First-principles data

formula	system	method	remark	result
Sc(C6H4O2)(H2O)4⁺ (aq)	octahedral, singlet, ligand bound by 2 phenolic O; ligand, in any protonation state: catecholate	ωB97M-V/SMD//B3LYP-D4 with no outer waters	-	orbital energy of the HOMO -7.642 eV; ε_LUMO (orbital may be diffuse) 0.441 eV; implicit solvation energy -408.2 kJ mol⁻¹; magnitude of the dipole moment with the center of mass as origin 21.64 D
hexagonal La2O3	F atom occupying an O lattice site next to a vacant O site, charge -2, spin 3/2, on the O site with 6 La at a mean 2.73 Å and the O site with 4 La at a mean 2.39 Å, about Cs symmetry, nucleus: La with 6 O at 2.41 to 2.86 Å, 3.69 Å from the atom with the most spin	HSE06	hardly checked against measurements for such a metal; the ground state is unsure; the orbital term is left out, and may be large; the isotropic part lacks core polarization	smallest-magnitude principal value of the HFC tensor A(¹³⁹La) -17.9 MHz; intermediate-magnitude principal value of the ¹³⁹La hyperfine tensor -20.1 MHz; largest-magnitude principal value of the ¹³⁹La hyperfine tensor -20.3 MHz
amorphous CaMgSi2O6	reaction Si-O + HF → Si-F + H-O of one molecule with one Si-O bond, at one 1.62 Å bond picked for a low transition state, with the attacked Si bonded to 4 O, and the leaving O to 1 Si and 2 Mg at angles of 110° and 120° to the bond	PBE0-D3(BJ) on r2SCAN+rVV10 geometries	a learned potential made the glass	theoretical E_LUMO − E_HOMO at Γ for the starting cell without the molecule 6.59 eV; theoretical Γ-point band gap of the supercell in the pre-reaction complex 6.61 eV
amorphous In-Ga oxide (In:Ga = 1:1)	In atom (neighbours O at 2.04, 2.09, 2.13, 2.14 and 2.18 Å; nearest metal Ga at 2.94 Å; 4.82 Å from the defect) at an O vacancy holding one H (charge 0; as H on metal; the missing O was bonded to 2 In and 1 Ga; nearest metals Ga at 2.0 Å, In at 2.0 Å, In at 2.1 Å, In at 3.7 Å and Ga at 3.7 Å)	LAK on r2SCAN geometries	not checked against measurements; a learned potential made the glass; it may ionize in a larger cell; the isotropic part lacks core polarization; this form is never the stable one in HSE06	isotropic hyperfine constant A_iso of ¹¹⁵In 91.0 MHz; principal value of A(¹¹⁵In) with the smallest magnitude 89.0 MHz; middle eigenvalue of the In-115 hyperfine matrix (ordered by magnitude) 90.0 MHz; ¹¹⁵In hyperfine coupling tensor principal component (largest in magnitude) 93.0 MHz
c-Si	substitutional Al next to the C interstitial, net spin 1 μB at charge 0 and 0 μB at charge -1, in a metastable form at charge -1	DD-r2SCAN	such barriers missed their lab check, and real ones can be far lower	classical e⁻ capture barrier (CCD curve crossing, q_initial = 0) 0.07 eV; activation barrier for capture of an electron at charge 0, Marcus model 0.06 eV; Marcus-theory energy barrier to hole capture, initial charge -1 1.81 eV
amorphous In-Zn mixed oxide with a molar In-to-Zn ratio of 1:2	Zn atom (bonded to 5 O at 1.98 to 2.39 Å), defect-free, quenched sample 7	HSE06 on r2SCAN geometries	such values missed their lab check; a learned potential made the glass	zinc-67 quadrupolar coupling C_Q 35.1 MHz
RuF5* dissociation to RuF4* + F* on Zn/Ru(0001) with 15.7 Zn atoms/nm²	1.02 nm² cell	r2SCAN+rVV10//rev-vdW-DF2	the same calculation in rev-vdW-DF2 missed its lab check on clean surfaces' barriers; an adsorbed state may be short-lived; it may split as it lands	activation energy from the adsorbed reactant 0.21 eV
bilayer of WSiGeN4 (N-Si-N-W-N-Ge-N from the bottom) on WSiGeN4 (N-Ge-N-W-N-Si-N from the bottom) in AbBcBbA CbBaBbC stacking	sites lettered from the bottom, anions in capitals	optB86b-vdW	not checked against measurements	Ev vs. top-surface vacuum level -5.648 eV; E_CBM − E_vac (top side) -3.995 eV
bare In0.5Ga0.5As(110)	etch step *GaCl + HCl(g) → *GaCl-Cl + H (on 1 As), where Cl is shared with In (HCl splitting its H-Cl bond; once the site has reacted with 1 HCl), 1.46 nm² cell	transition-state theory on HSE06-D3(BJ)//r2SCAN+rVV10	not checked against measurements; a barrierless path may exist; the alloy is an ordered stand-in; the molecule first splits at other atoms	log10(k/s⁻¹) at 25 °C, from an intermediate 3.3; log10(k/s⁻¹) at 250 °C, from an intermediate 7.3; log10(k/s⁻¹) at 600 °C, from an intermediate 9.5
the reactant complex of the gas-phase protolysis Nb(N(CH3)2)5 + H2O2 → Nb(N(CH3)2)4(OOH) + HN(CH3)2	singlet	PW6B95-D3(BJ)//ωB97X-D3(BJ)	not checked against measurements	ΔH_298 with respect to the isolated reactants -28.4 kJ mol⁻¹
amorphous Al2O3 with 7.2 HCl nm⁻² adsorbed on the clean surface	reaction HCl(g) → HCl(surface, split or whole), 1.11 nm² cell	HSE06//r2SCAN+rVV10	not checked against measurements; a rebuilt layer, which a real surface needn't reach; one patch of a glass that a learned potential made	average ΔE of reaction over the coverage range from 5.4 per nm² to the present coverage -0.96 eV
the aqueous cleavage of the Si-Ge bond of SiH(GeH3)2-GeH3 (a cluster model of SiGe) by HF with H3O⁺	3 further explicit waters, etchant at 1 mol/L, its parts already together, direct path with no adduct	ωB97M-V/SMD//B3LYP-D4	this method missed its lab check	G_rel of the reactant complex (RC) at 25 °C, with the infinitely separated reactants set to zero 31.9 kJ mol⁻¹; ΔG‡ relative to separated reactants (Si–F forming, Si–Ge breaking, 3 H transfers, 25 °C) 133.3 kJ mol⁻¹; ΔG of the product complex vs. separated reactants (25 °C) -35.4 kJ mol⁻¹
amorphous In-Ga mixed oxide with a molar In-to-Ga ratio of 2:1	In atom (bonded to 6 O at 2.16 to 2.28 Å), defect-free, quenched sample 8	HSE06 on r2SCAN geometries	such values missed their lab check, which had only other elements; a learned potential made the glass; the sign means little, as η is near 1	¹¹⁵In quadrupolar coupling constant C_Q -130 MHz
Ni in the core of the Σ13 (510)[001] STGB in FCC Cu	substituting for Cu, 3.07 solute atoms per nm²	r2SCAN + Landauer transport	this method missed its lab check on pure metals' clean boundaries; the solute hardly binds there; the solute's site lies off the boundary plane; may not be converged	change in specific resistance relative to the clean grain boundary 0.058 fΩ m²; resistance-area product 0.170 fΩ m²; mean electron reflectivity 16.1 %; G/A (Landauer) 0.9477 ×10¹⁵ S/m²
added nitrogen atom in amorphous Ru70Ta30	mean over cells	r²SCAN	not checked against measurements; a learned potential made the glass	zero-point shift in the permeation activation energy relative to N2(g) -0.01 eV
the aqueous cleavage of the Si-Si bond of SiH2(OH)-SiH3 (a cluster model of silicon) by HF2⁻ with NH4⁺	3 further explicit waters, etchant at 1 mol/L, its parts already together, a second alternative to the lowest path found, associative path	DLPNO-CCSD(T)/CBS//B3LYP-D4 plus ωB97M-V/SMD solvation	this method missed its lab check	Δ‡G at 25 °C (greatest increase from the reactants or any preceding local minimum) 83.1 kJ mol⁻¹
InGaZnO4 in the amorphous state	In atom (with a share of the trapped electrons; neighbours O at 2.15, 2.19, 2.22 and 2.33 Å; nearest metal Ga at 2.68 Å; 4.92 Å from the defect) at an O vacancy holding one H (charge -1; as H on metal; the missing O was bonded to 1 In, 2 Ga and 1 Zn; nearest metals Zn at 1.9 Å, Ga at 1.9 Å, In at 2.5 Å, Ga at 2.9 Å and Ga at 3.1 Å)	r2SCAN ΔSCF	not checked against measurements; a learned potential made the glass; it may ionize in a larger cell; metals trap two of the electrons, and in HSE06 such forms are almost never as stable as charge +1; includes a lasting rearrangement of the glass; without the cell's charged background, about 0.2 eV higher per unit of positive charge	ΔBE(In 3d) relative to the In mean in the defect-free film -0.45 eV
monoclinic HfO2(-111) with hydroxyl coverages of 2.3 OH/nm² (terminal) and 2.3 OH/nm² (bridging)	reaction O-H* + O-Ga(OH)2* → (O)2Ga(OH)* + H2O (condensation; following O-H* + GaMe3 → O-GaMe2* + CH4 and then O-GaMe2* + H2O → O-GaMe(OH)* + CH4 and then O-GaMe(OH)* + H2O → O-Ga(OH)2* + CH4; the grafted Ga is bonded to one O and one OH of the surface), 1.31 nm² cell	rev-vdW-DF2//r2SCAN+rVV10	not checked against measurements	E_act 1.22 eV; reverse barrier from the adsorbed products 0.29 eV; overall activation energy, largest rise from any state to a later one, with desorption included 1.96 eV
H at an interstitial site of a-InGaSnZnO (In:Ga:Sn:Zn = 2:1:1:2)	145-atom sample no. 6	r2SCAN + transition-state theory	a learned potential made the glass; the activation energy is too high, to judge by measurements on In-Ga-Zn oxides	log10 D (cm²/s) at 100 °C, q = +1 -20.7; log10 D (cm²/s) at 200 °C, q = +1 -16.5; log10 D (cm²/s) at 300 °C, q = +1 -13.7; log10 D (cm²/s) at 400 °C, q = +1 -11.7
amorphous Ga-Zn mixed oxide with a molar Ga-to-Zn ratio of 1:5	Zn atom (with a share of the trapped electrons; neighbours O at 1.94, 2.07 and 2.16 Å; nearest metal Zn at 2.45 Å; 4.13 Å from the defect) at interstitial H (charge -1; as a hydroxyl; nearest metals Zn at 2.5 Å, Zn at 2.6 Å, Zn at 2.7 Å, Zn at 2.8 Å and Zn at 2.9 Å)	LAK on r2SCAN geometries	such values missed their lab check; a learned potential made the glass; metals trap two of the electrons, and in HSE06 such forms are almost never as stable as charge +1; includes a lasting rearrangement of the glass; the sign means little, as η is near 1	zinc-67 quadrupolar coupling C_Q -22.7 MHz; EFG tensor asymmetry 0.90
gaseous La(iPr-fmd)2	name: bis(N,N'-diisopropylformamidinato)lanthanum	G0W0@ωB97X-D3(BJ)//ωB97X-D3(BJ)	not checked against measurements	ionization energy of occupied level 1, counted from the highest, degenerate levels grouped 4.3 eV; ionization energy of occupied level 2, counted from the highest, degenerate levels grouped 7.7 eV; ionization energy of occupied level 3, counted from the highest, degenerate levels grouped 7.9 eV; ionization energy of occupied level 4, counted from the highest, degenerate levels grouped 9.3 eV; ionization energy of occupied level 5, counted from the highest, degenerate levels grouped 10.0 eV; ionization energy of occupied level 6, counted from the highest, degenerate levels grouped 10.3 eV
β-Si3N4(0001) with 6.0 NH2 and 6.0 NH per nm²	band of the rock of NH2 bonded to Si (one mode per cell) at the reacting site after the step N-H* + SiMe3Cl → N-SiMe3* + HCl, 1.5 nm² cell	PBEsol	such values missed their lab check in r2SCAN+rVV10; the product may have lower forms	ν̃_harm 869 cm⁻¹
gaseous AlMe2(AsH3)	name: (arsine)dimethylaluminium	ωB97M-V//ωB97X-D3(BJ)	-	Al 3p weight in the excess-electron MO of the fragmented anion 34 %; Al 3s weight in the excess-electron MO of the fragmented anion 33 %; C 2p weight in the excess-electron MO of the fragmented anion 10 %; H 1s weight in the excess-electron MO of the fragmented anion 6 %; C 2s weight in the excess-electron MO of the fragmented anion 4 %; excess-electron orbital weight outside the occupied shells of the isolated atoms (dissociated anion) 10 %
4H-SiC(0001) with 1 ML of H atop the surface Si atoms	band of the rock of CH3 bonded to N (mixed with the antisymmetric N-C stretch of CH3 bonded to N; the 3rd highest in wavenumber of 3 such; 6 modes per cell) at the reacting site after the step Si-H* + Hf(NMe2)4 → Si-Hf(NMe2)3* + HNMe2, 1.0 nm² cell	PBEsol	not checked against measurements; the product may have lower forms	integrated IR absorption intensity per cell, polarised along the surface normal 0.3 km/mol
In on Si's site with added H near the interface of pseudomorphic Si0.75Ge0.25 on Si(001)	3.4 Å into the Si from interface 1	HISS	one site in one model; a metastable level in HSE06; the passivant doesn't stay bonded at the defect; the same calculation in HSE06 missed its lab check	trap energy ET − EV for the -1/-2 transition, with respect to the Si0.75Ge0.25 valence band 0.75 eV
1L SnGeSe2 (SnS-type, Ge/Se upper sublayer, Sn/Se lower sublayer) with a neutral 180° domain wall	started between two rows, two walls per 10 cells	r2SCAN+rVV10	not checked against measurements; the wall may be at a saddle, and functionals differ widely	DW energy EDW (negative if the striped state is preferred) 106.59 meV/Å; DW width, steepest-gradient estimate between rows 3.8 Å; maximum polar displacement between domain walls normalized to the single-domain value 0.99
reaction MoHCp(CO)3* + O* → MoH(cyclo[CCHCHCHCH])(CO)3* + OH* on Mo(110) precovered with 11.4 O per nm²	1.75 nm² cell	harmonic transition-state theory on rev-vdW-DF2	this method missed its lab check on clean surfaces' barriers; a bond is so stretched that an adsorbate may be little more than its pieces; it may split as it lands; the layer rearranges into a lower form than its reference; the layer has a lower arrangement that the search missed; the barrier may be far too high, as the path may not begin at the reactant's lowest pose; the layer rearranges into a higher form than its reference, and a lower one may exist; may be too fast, as any rise to the separated fragments isn't counted	log₁₀(k1/s⁻¹), forward step, per site with θ = 1 for each adsorbed reactant, T = 200 °C -12.4; log₁₀(k1/s⁻¹), forward step, per site with θ = 1 for each adsorbed reactant, T = 300 °C -8.1; log₁₀(k1/s⁻¹), forward step, per site with θ = 1 for each adsorbed reactant, T = 400 °C -5.0
short-circuited metal-ferroelectric-metal capacitor of P4mm PbTiO3(001) with SrO-terminated SrRuO3(001) as the metal	17 cation planes thick, ending in TiO2, cubic perovskite SrRuO3 strained to fit the film, abrupt single-domain model, with Al in place of all the outermost cations at its top interface, polarized toward the top interface, reached by spontaneous reversal from the opposite polarity	RPBE on r2SCAN+rVV10 geometries	not checked against measurements; sensitive to spin; carriers spilled into the film in r2SCAN+rVV10, so barriers and fields reflect a pinned band edge, not the interface; sensitive to spin in the reference capacitor; a band edge is near the Fermi level in r2SCAN+rVV10, so carriers may spill into the film in the reference capacitor	shift of the top interface's electron barrier from the stoichiometric interface's (with the stoichiometric capacitor polarized the opposite way) -0.39 eV
GaAs(110)-supported Mo_3 cluster (bare support)	lowest form found, including any reaction with the surface	rev-vdW-DF2	the same calculation in r2SCAN+rVV10 missed its lab check; may include a change of the surface itself; an atom lies within the surface; it reacts with the surface, and a lower structure may well be missing	average adatom–adatom binding energy per atom of the cluster, isolated-adatom reference (positive = attractive) 0.76 eV
amorphous mixed oxide of indium, gallium and zinc in the atomic proportions 2:1:2	O atom (bonded to 2 In and 1 Zn; 2.85 Å from the defect) at an O vacancy with one H 2.2 Å away (charge -1; as H on metal; the missing O was bonded to 2 In and 1 Zn; the metals nearest to the vacant site are Zn at 1.7 Å, In at 2.0 Å, In at 2.4 Å, Zn at 2.9 Å and Ga at 3.5 Å)	LAK on r2SCAN geometries	such values missed their lab check; a learned potential made the glass; metals trap two of the electrons, and in HSE06 such forms are almost never as stable as charge +1	C_Q (e²qQ/h) of ¹⁷O 4.37 MHz
polar orthorhombic (Pca21) HfO2 with Sc on 3.12% of the cation sites and P on 3.12% of the cation sites	stress-free, one quasi-random Hf30ScPO64 cell, single domain, axis 1 the long one and 3 along the polarization as counted from fluorite	r²SCAN	not checked against measurements	stiffness matrix element C44 89 GPa; stiffness matrix element C55 78 GPa; stiffness matrix element C66 119 GPa
Hf on Si's site near the interface of monoclinic HfO2(001) on amorphous SiO2	1.6 Å into the amorphous SiO2 from interface 2, at a site bonded to 4 O	r²SCAN	one site in one model; one charge is only metastable; includes a wider rearrangement of the stack; its depth differs with its charge; the same calculation in HSE06 missed its lab check	trap energy above the monoclinic HfO2 valence band, +1/0 transition -1.02 eV